First-principles data

1. alpha-tetrafluoromethane [C2/c], pressure: 1.5 GPa: LDA (remark: doubtful) hole effective mass (harmonic mean over directions) 7.261 m0
2. PbNiC2O6 [R-3m], at 2.5 GPa: r²SCAN hole effective mass (harmonic mean over directions) 3.140 m0, largest atomic spin magnetic moment 1.725 Bohr magnetons
3. RbYBiH [R3m], constrained to the RbInBiH lattice: r²SCAN (remark: doubtful) hole effective mass (harmonic mean over directions) 1.626 m0
4. PbFBr [Cmcm]: rVV10 (remark: doubtful) hole effective mass (harmonic mean over directions) 0.547 m0
5. CaPb4S5 [I4/m]: GGA-PBEsol hole effective mass (harmonic mean over directions) 0.339 m0, median energy of optical transitions 3.207 eV
6. Ga5Sb3Se3 [Pmm2]: r²SCAN hole effective mass (harmonic mean over directions) 0.205 m0
7. InAl5PAs5 [P3m1]: r²SCAN+D3(BJ) hole effective mass (harmonic mean over directions) 0.318 m0
8. wurtz-kesterite Ag2ZnSiS4, [001] axis strained uniaxially by +1.5%: r²SCAN hole effective mass (harmonic mean over directions) 0.934 m0, energy difference ΔE with respect to the unstrained lattice 0.761 meV/atom, uniaxial stress (+ tensile, − compressive) 0.823 GPa
9. B2PAs [I-42d], [001] axis strained uniaxially by -0.8%: GGA-PBEsol hole effective mass (harmonic mean over directions) 0.262 m0, energy difference ΔE with respect to the unstrained lattice 0.787 meV/atom, uniaxial stress (+ tensile, − compressive) -2.230 GPa
10. In3AlP3Sb [Pm]: r²SCAN (remark: doubtful: the gap is so narrow that the bands may be inverted) hole effective mass (harmonic mean over directions) 0.153 m0
11. Ba4Zr3O10 [I4/mmm], at 8 GPa: GGA-PBEsol (remark: doubtful) hole effective mass (harmonic mean over directions) 1.861 m0
12. BaZnGe2O6 [R-3], constrained to the SrZnGe2O6 lattice: GGA-PBEsol hole effective mass (harmonic mean over directions) 1.769 m0, isotropic shear modulus μ (Hill approximation) 54.31 GPa, Young's modulus (Voigt–Reuss–Hill average) 144.7 GPa, elastic modulus C11 273.5 GPa, elastic modulus C12 104.3 GPa